DFT results

Q: What does DFT-PBEsol give for the band of the O-H stretch of OH bonded to Ga and In (2 modes per cell) on a-InGaZnO₄ (6.9 OH/nm²) (1.2 nm² cell) (remark: not checked against measurements; one small patch, and a learned potential made the glass; rough, from few k-points)?
A: The IR intensity per cell summed over both in-plane directions is 51 km/mol.

Q: What does r²SCAN ΔSCF on r²SCAN+rVV10 geometries give for an Al atom (bonded to 2 C and Cl, and to O of the surface) of intact adsorbed AlMe2Cl on α-cristobalite SiO₂(101) surface with 4.9 single silanol groups per nm² (coverage 0.61 per nm²) (remark: its lab check passed, but had no case like this; its calibration, in a metal, may not carry over)?
A: The binding energy Eb of the aluminum 2p3/2 level with respect to the vacuum level of the surface without adsorbates (calibrated to one measured line) is 79.24 eV.

Q: What does optB88-vdW//r²SCAN+rVV10 give for an inhibitor layer of butanethiol (bound by BuSH → C4H9S* + ½ H2) on Ru (0001), bare (1.57 nm² cell) (remark: r2SCAN+rVV10 missed its lab check on layers' densities and losses)?
A: The maximum coverage before sites run out or added molecules gain over 2.0 eV less than the first is 5.7 molecules per nm².